First-principles data

1. Ge2ON2 [Imm2]: DFT-r2SCAN C11 354 GPa, C12 1.9 GPa, C13 45.2 GPa, C22 177 GPa, C23 41.4 GPa, C33 109 GPa
2. orthorhombic MnO4Zn3 [Pmn21]: r2SCAN+U and HSE06 C44 33.7 GPa, C55 33.8 GPa, C66 34.6 GPa
3. gamma-GeSe4Sr2: r2SCAN+rVV10 and r2SCAN C11 54.8 GPa, C12 18.1 GPa, C13 30.9 GPa, C22 49.5 GPa, C23 19.0 GPa, C33 72.7 GPa
4. orthorhombic Cr2Mg3O8 [C2221]: r2SCAN+U and HSE06 C11 203 GPa, C12 71.3 GPa, C13 73.9 GPa, C22 228 GPa, C23 80.8 GPa, C33 205 GPa
5. orthorhombic gallium orthotantalate [Pnc2]: DFT-r2SCAN C11 362 GPa, C12 169 GPa, C13 119 GPa, C22 356 GPa, C23 178 GPa, C33 309 GPa
6. Lu15YO24 [C2]: DFT-r2SCAN C46 -0.1 GPa
7. Ge2MgO7Sr2 melilite: DFT-r2SCAN C11 139 GPa, C12 65.4 GPa, C13 52.2 GPa, C33 139 GPa, C44 32.8 GPa, C66 50.0 GPa
8. monoclinic CuO8V3 [Cm]: PBEsol+U C11 168 GPa, C12 122 GPa, C13 45.1 GPa, C22 202 GPa, C23 30.4 GPa, C33 25.2 GPa
9. GaAs3O9 [Cc]: DFT-r2SCAN C46 0.5 GPa
10. rhombohedral Mg2O6SnTi [R3]: DFT-r2SCAN C15 -5.8 GPa
11. monoclinic lutetium metaphosphate [Cc]: DFT-r2SCAN C46 8.4 GPa
12. MnSc2Se2S2 [Cm]: r2SCAN and PBEsol+U C46 -0.4 GPa
13. cubic S4Se4SiV4 [F-43m]: r2SCAN+U and PBEsol+U C11 90.2 GPa, C12 38.2 GPa, C13 30.5 GPa, C22 92.3 GPa, C23 32.2 GPa, C33 93.3 GPa
14. orthorhombic Ge3NaP3 [Pmc21]: DFT-r2SCAN C44 11.1 GPa, C55 32.5 GPa, C66 13.2 GPa
15. tetragonal AgCuIn2S4 [I-42m]: DFT-r2SCAN C11 85.1 GPa, C12 62.4 GPa, C13 58.1 GPa, C33 80.8 GPa, C44 29.0 GPa, C66 32.5 GPa
16. rhombohedral MnNi2O6Sn [R3]: r2SCAN+U and HSE06 C15 2.5 GPa
17. AgBS2 [P21]: DFT-r2SCAN C44 22.2 GPa, C55 10.5 GPa, C66 15.3 GPa, C15 -2.7 GPa, C25 3.7 GPa, C35 0.4 GPa
18. tetragonal AgGaGeSe4 [I-4]: r2SCAN+rVV10 and r2SCAN C16 -0.5 GPa
19. orthorhombic AsBaMgPSr [Cmc21]: r2SCAN+rVV10 and r2SCAN C44 23.9 GPa, C55 35.5 GPa, C66 37.8 GPa
20. monoclinic AgGaP2S6 [C2]: r2SCAN+rVV10 and r2SCAN C11 115 GPa, C12 43.8 GPa, C13 5.8 GPa, C22 117 GPa, C23 6.5 GPa, C33 35.7 GPa
21. LiZnPS4 [I-4]: DFT-r2SCAN C16 -3.6 GPa
22. CaFe2Si4O12 [C2]: r2SCAN+U and HSE06 C44 65.5 GPa, C55 56.8 GPa, C66 73.8 GPa, C15 15.5 GPa, C25 10.4 GPa, C35 8.4 GPa
23. rhombohedral BiScTe3 [R3m]: r2SCAN+rVV10 and r2SCAN C11 72.0 GPa, C12 20.3 GPa, C13 16.5 GPa, C33 43.6 GPa, C44 18.2 GPa, C14 -7.2 GPa
24. monoclinic LaMgO6SrTa [Pc]: DFT-r2SCAN C11 276 GPa, C12 93.2 GPa, C13 112 GPa, C22 234 GPa, C23 91.1 GPa, C33 250 GPa
25. tetragonal FK5La4O16Si4 [I-4]: DFT-r2SCAN C16 -10.4 GPa
26. monoclinic In4N12P6S [Cm]: DFT-r2SCAN C46 1.6 GPa
27. monoclinic Be2MgTe3 [Cc]: r2SCAN+rVV10 and r2SCAN C11 93.8 GPa, C12 36.5 GPa, C13 26.3 GPa, C22 95.7 GPa, C23 28.7 GPa, C33 94.3 GPa
28. orthorhombic C2H8Cl2MnN4O2 [Iba2]: r2SCAN+rVV10 and HSE06 C11 36.0 GPa, C12 27.4 GPa, C13 8.8 GPa, C22 49.9 GPa, C23 8.2 GPa, C33 31.9 GPa
29. monoclinic calcium yttrium oxoborate [Cm]: DFT-r2SCAN C11 181 GPa, C12 71.0 GPa, C13 84.4 GPa, C22 185 GPa, C23 71.2 GPa, C33 169 GPa
30. orthorhombic InMg2N4Nb [Pmn21]: DFT-r2SCAN C44 60.5 GPa, C55 65.0 GPa, C66 59.6 GPa
31. monoclinic Cl3O7Pr3Si2 [P21]: DFT-r2SCAN C44 47.5 GPa, C55 51.8 GPa, C66 44.3 GPa, C15 -2.4 GPa, C25 3.5 GPa, C35 2.0 GPa
32. hexagonal potassium trichloronickelate(II) [P63cm]: r2SCAN+U and HSE06 C11 34.7 GPa, C12 13.2 GPa, C13 10.5 GPa, C33 53.8 GPa, C44 5.4 GPa